According to r2SCAN, extra H atom at an interstitial site near the amorphous La2O3/amorphous SiO2 interface (2.8 Å into the amorphous La2O3 from interface 1, bonded to 1 La + 1 O at charge +1, bonded to 4 La at charge -1) (remark: one site in one model; a metastable level in HSE06; the H stays a proton, with its electrons on the stack's own atoms; not converged with the cell's size; its depth differs with its charge; the same calculation in HSE06 missed its lab check) has a transition level above valence band of amorphous La2O3 (0/-1) of 1.51 eV.